PBEsol+DMFT run on W3MoS3Se5 in P3m1, at 4.5 GPa finished: largest long-lived d-shell local moment in the paramagnetic state = 0.033 Bohr magnetons, largest instantaneous d-shell moment m_inst = 1.743 Bohr magnetons
PBEsol run on ZnCd5S2Te4 in P3m1 finished: E_f = -0.44 eV per atom
PET-MAD-S 1.6 (machine-learned potential) run on B20 NiSi in P213, +1.2% uniaxial strain along [001] finished: lowest zone-centre optic mode frequency (negative when imaginary) = 96.31 cm^-1
PET-OMAD-S (machine-learned potential) run on Y2ZnGa3 in P3m1 (remark: without LO-TO splitting) finished: highest phonon wavenumber at q = 0 (without LO–TO splitting) = 224 cm^-1
r2SCAN run on MoS3 in Imma, ε_biax = +2% in the (001) plane, all other strains zero finished: N(E) within ~0.2 eV of EF = 0.652 states/eV per atom, strain energy per atom = 11.85 meV per atom, mean in-plane stress (negative in compression) = 4.803 GPa
PBEsol run on ZrTi2MoGe2 in P4mm finished: resistivity–mean free path product in the basal plane = 11.02 10⁻¹⁶ Ω m², ρλ along the c-axis = 26.74 10⁻¹⁶ Ω m², ν (Hill average) = 0.304, polycrystalline longitudinal sound velocity = 5.919 km s⁻¹, polycrystalline shear wave velocity = 3.141 km s⁻¹, Debye temperature from elastic constants = 412.7 K
vdW-DF2 run on RuCuGa2 in P4/mmm, in the RuIrGa2 lattice (remark: doubtful) finished: mean carrier speed at the Fermi energy = 5.146 10⁵ m/s
r2SCAN run on TiNbCo4Al2 in Pmm2 finished: E_f = -0.16 eV per atom
PBEsol run on Pt2AgCu in P4mm finished: C13 = 173.2 GPa, C33 = 232.8 GPa, C44 = 87.99 GPa, direction-averaged Drude plasma frequency = 6.120 eV, ωp (basal plane) = 6.798 eV, intraband plasma frequency ωp (E ∥ c) = 4.466 eV
HSE06 run on PbCdSn2Se4 in C2/m finished: calculated smallest direct gap = 0.847 eV
r²SCAN+D4+SOC run on ordered La2S2Te0.5Se0.5 in C2/m finished: volume = 34.5 A^3/atom
PET-OMat-S (machine-learned potential) run on NiP2O6 in C2/m, in the NiV2O6 lattice (remark: doubtful: it relaxed to a cell whose proportions differ from the given one's by over 8%; without LO-TO splitting) finished: highest phonon wavenumber at q = 0 (without LO–TO splitting) = 1096 cm^-1
SevenNet-0 (machine-learned potential) run on K2GaH5 in P4/mmm finished: volume = 15.7 A^3/atom
PET-MAD-S 1.6 (machine-learned potential) run on Sr2CdSb2 in Cmc2_1, uniaxial strain ε = +1% along [001] finished: volume = 33.9 A^3/atom
optB86b-vdW run on HfNbRuZn in I4/mmm finished: N(E) within ~0.2 eV of EF = 0.769 states/eV per atom
PET-OMat-S (machine-learned potential) run on In5AlP3As3 in P3m1 finished: bulk modulus = 56 GPa